First-principles data

Compound; Symmetry; System; Theory; Remark; Result
Zn2CrWO6; P21/c, no. 14; -; r2SCAN+U; -; "electrons per atom (filled shells, O 2p) 5.1; band centre from the valence band top (filled shells, O 2p) -4.54 eV"
Sc3Ir2Au; P4/mmm, no. 123; -; r2SCAN meta-GGA; -; "absorption of a small sphere in water (400 to 700 nm) 23 μm²/μm³; absorption of a small sphere in water (700 to 1350 nm) 4.9 μm²/μm³"
ScMgGaAl; Pmmm, no. 47; -; r2SCAN meta-GGA; -; "mean Bader basin volume (Sc) 12.5 Å³; mean Bader basin volume (Mg) 6.5 Å³; mean Bader basin volume (Ga) 28.2 Å³; mean Bader basin volume (Al) 25.6 Å³"
BiOF; Pnma, no. 62; -; r2SCAN meta-GGA; -; mean electron mass 0.69 m_e
MgAg2Au3; Cmmm; -; r2SCAN meta-GGA; -; "elastic constant (C44) 50.2 GPa; elastic constant (C55) 47.9 GPa; elastic constant (C66) 23.5 GPa"
Mg2Rh5Ge; Pbam, no. 55; -; r2SCAN meta-GGA; -; resistivity times mean free path along worst axis 18.1 ×10⁻¹⁶ Ω m²
Sc3Ni20B6; Fm-3m, no. 225; -; r2SCAN meta-GGA; -; "colour CIELAB (L*) 79; colour CIELAB (a*) 1; colour CIELAB (b*) 6; colour CIELAB (C*) 7"
Ta5CrFe4; P4/mmm; -; r2SCAN meta-GGA; -; "reflectance (450 nm) 56 %; reflectance (550 nm) 56 %; reflectance (633 nm) 55 %; reflectance (650 nm) 55 %"
La2MgCu4Zn3; P-4m2, no. 115; -; r2SCAN meta-GGA; -; "reflectance (450 nm) 59 %; reflectance (550 nm) 61 %; reflectance (633 nm) 67 %; reflectance (650 nm) 70 %"
Cs2NaUOF5; I4mm, no. 107; -; r2SCAN+U; -; "electrons per atom (filled shells, Cs 5p) 5.9; band centre from the valence band top (filled shells, Cs 5p) -9.00 eV; electrons per atom (filled shells, U 6d) 1.3; band centre from the valence band top (filled shells, U 6d) -5.63 eV; electrons per atom (filled shells, U 5f) 2.8; band centre from the valence band top (filled shells, U 5f) -1.14 eV"
YPt3Ga3; R-3, no. 148; -; r2SCAN meta-GGA; -; "electrons per atom (filled shells, Ga 4p) 2.1; band centre from the Fermi level (filled shells, Ga 4p) -4.13 eV"
Pb2TeS; R-3m; -; r2SCAN+rVV10; -; "electrons per atom (filled shells, Pb 6s) 1.9; band centre from the valence band top (filled shells, Pb 6s) -7.52 eV; electrons per atom (filled shells, Pb 6p) 1.7; electrons per atom (filled shells, Te 5s) 1.8; band centre from the valence band top (filled shells, Te 5s) -10.76 eV; electrons per atom (filled shells, Te 5p) 4.4"
C6H9NO6; Cc, no. 9; -; r2SCAN+rVV10 shifted to the HSE06 gap; -; "refractive index at 589 nm (nearly perpendicular to the bc plane) 1.59; refractive index at 589 nm (at 7° from c) 1.60; refractive index at 589 nm (along b) 1.66"
NiPdPtCu; I-4m2, no. 119; -; r2SCAN meta-GGA; -; "site moments (Ni) 1.07 μB; site moments (Pd) 0.24 μB; site moments (Pt) 0.30 μB; site moments (Cu) 0.04 μB"
Sc2CoIr; P4/mmm, no. 123; 193Ir nuclear gamma resonance (NGR) spectrum; r2SCAN meta-GGA; -; isomer shift against Ir metal (Ir) 1.34 mm/s
IrPtZn2; P4/mmm, no. 123; -; r2SCAN meta-GGA; -; "absorption of a small sphere in water (400 to 700 nm) 19 μm²/μm³; absorption of a small sphere in water (700 to 1350 nm) 5.3 μm²/μm³"
Li3GaAs2; Ibam, no. 72; -; r2SCAN meta-GGA; -; energy of formation -0.7 eV/atom
Nb3Ru4Zn; P4/mmm, no. 123; -; r2SCAN meta-GGA; -; energy of formation -0.3 eV/atom
Y6P5Te; C2/m; -; r2SCAN meta-GGA; -; "absorption of a small sphere in water (400 to 700 nm) 10 μm²/μm³; absorption of a small sphere in water (700 to 1350 nm) 4.3 μm²/μm³"
La3Ru2Zn9; Immm, no. 71; -; r2SCAN meta-GGA; -; "elastic constant (C11) 153 GPa; elastic constant (C12) 55.8 GPa; elastic constant (C13) 62.4 GPa; elastic constant (C22) 92.1 GPa; elastic constant (C23) 55.8 GPa; elastic constant (C33) 84.2 GPa"
HfV3B4; Pmm2, no. 25; -; r2SCAN meta-GGA; metallic, and in good metals electrons carry most of the heat; "bulk over shear modulus 1.22; longitudinal sound speed 8.22 km/s; transverse sound speed 5.14 km/s; mean sound speed 5.67 km/s; Debye temperature 784 K; minimum lattice thermal conductivity 2.2 W/(m K)"
ScNbH4; P4/mmm, no. 123; -; r2SCAN meta-GGA; -; "absorption of a small sphere in water (400 to 700 nm) 20 μm²/μm³; absorption of a small sphere in water (700 to 1350 nm) 7.9 μm²/μm³"
CoAuTe2; R-3m, no. 166; -; r2SCAN meta-GGA; -; "unscreened plasma energy of free electrons 1.93 eV; lowest plasmon 16.55 eV; sunlight absorbed by an opaque piece 60 %; daylight through a 10 nm film 33 %; width of hyperbolic range 0.00 eV; mean interband ε2 from 800 to 2500 nm 5.7"
BaCaCdBr6; P-31c; -; r2SCAN+rVV10 shifted to the HSE06 gap; -; "refractive index at 589 nm (across c) 1.85; refractive index at 589 nm (along c) 1.84"